DFT results

formula & symmetry & system & theory & remark & result \\
\hline
tetragonal Ti4Fe5Al & P4/mmm & neutral missing Ti atom (V_Ti) (14-fold site), 40-site supercell & PBEsol & - & electronic density of states near the Fermi level (within about 0.4 eV) 0.743 states/eV per atom; spin polarization ratio near the Fermi energy -24.90 %; net spin magnetization integrated over the cell 4.168 μ_B; highest spin magnetic moment among all atomic sites 1.021 μ_B \\
tetragonal Mg2ScPd3 & P4/mmm & - & HSE06 & - & electronic density of states near the Fermi level (within about 0.4 eV) 0.379 states/eV per atom \\
trigonal RuNiCu & P3m1 & neutral missing Ni atom (V_Ni), 27-site supercell & PBEsol & - & electronic density of states near the Fermi level (within about 0.4 eV) 1.213 states/eV per atom \\
cubic LaScAl4 & F-43m & - & r2SCAN & - & electronic density of states near the Fermi level (within about 0.4 eV) 0.563 states/eV per atom \\
MgY2Rh4P3 & C222 & Zr substituting for Y, 1 in 6 & PBEsol & doubtful: it relaxed to a cell whose proportions differ from the given one's by over 8% & electronic density of states near the Fermi level (within about 0.4 eV) 0.471 states/eV per atom \\
orthorhombic Sr2Ir5Ge4 & Fmmm & neutral missing Ir atom (V_Ir) (site 2 of 3), 33-site supercell & BEEF-vdW & - & electronic density of states near the Fermi level (within about 0.4 eV) 0.404 states/eV per atom \\
tetragonal Hf4Ag3PdCu4 & I4mm & - & HSE06 & - & electronic density of states near the Fermi level (within about 0.4 eV) 0.328 states/eV per atom; ΔE_mix vs. P4/mmm HfPdCu and P4/mmm HfAgCu -8.839 meV atom⁻¹ \\
2H-NbSe2 & - & neutral missing Se atom (V_Se), 24-site supercell & rev-vdW-DF2 & - & electronic density of states near the Fermi level (within about 0.4 eV) 0.585 states/eV per atom \\